First-principles data

At the DFT-PBEsol level, a (001)-oriented monoclinic KNaZnO$_2$ surface (space group #15) (thickness t = 4.4 Å) shows an electron affinity (EA) of 1.8 eV.
According to DFT-r2SCAN, a thin (100)-oriented layer of ordered Hg$_{0.5}$Zn$_{0.5}$S (approximately 10 Å thick, indexed in the unit cell of the ordered structure) has an electron affinity (EA) of 4.4 eV.
According to TASK, a (010)-oriented monoclinic Cs$_2$Al$_2$P$_2$S surface (space group #12) (thickness t = 7.9 Å) has an electron affinity (EA) of 0.8 eV.
According to optB86b-vdW, the (010) surface of SnGeTe2 (space group Cm) (10.7 Å film) has an electron affinity (EA) of 4.3 eV.
According to DFT-r2SCAN, a (010)-oriented orthorhombic Al$_2$SSe$_2$ surface (space group #44) (thickness t = 11.3 Å) has an electron affinity (EA) of 3.7 eV.
At the MVS level, a (110)-oriented tetragonal B$_4$CO$_4$ surface (space group #82) (thickness t = 16.1 Å) shows an electron affinity (EA) of 2.3 eV.
According to optB88-vdW, a two-dimensional (2D) nanosheet of monoclinic PdN$_2$O$_6$ (space group #14) (1-layer slab) has an electron affinity (EA) of 5.6 eV.
According to DFT-PBEsol, a (010)-oriented monoclinic BeZn$_3$SeTe$_3$ surface (space group #8) (thickness t = 6.2 Å) has an electron affinity (EA) of 3.7 eV.
At the r2SCAN+rVV10 level, a (110)-oriented orthorhombic Rb$_2$PdCl$_3$I surface (space group #38) (thickness t = 4.1 Å) shows an electron affinity (EA) of 3.8 eV.
According to MS-B86bl, the (10-10) surface of Sr2CdO3 (space group P-3m1) (12.3 Å film) has an electron affinity (EA) of 2.0 eV.
According to r2SCAN+rVV10, a (010)-oriented monoclinic Cs$_6$AlSb$_3$ surface (space group #11) (thickness t = 6.4 Å) has an electron affinity (EA) of 1.4 eV.
According to DFT-HSE06, a (11$\bar{2}$0)-oriented trigonal KGeO$_6$I surface (space group #149) (thickness t = 10.1 Å) has an electron affinity (EA) of 4.8 eV.
At the DFT-r2SCAN level, a (001)-oriented orthorhombic V$_2$TiO$_5$ surface (space group #63) (thickness t = 9.7 Å) shows an electron affinity (EA) of 3.5 eV.
According to r2SCAN+D3(BJ), a sheet of Hf4S7Se (space group Cm) (2 layers) has an electron affinity (EA) of 5.1 eV.
According to r2SCAN+D3(BJ), a two-dimensional (2D) nanosheet of monoclinic In$_2$Ga$_6$Se$_7$S (space group #8) (2-layer-thick film) (remark: doubtful) has an electron affinity (EA) of 3.9 eV.
According to DFT-PBEsol, the (110) surface of CsZnBr3 (space group C2/m) (7.7 Å film) has an electron affinity (EA) of 2.4 eV.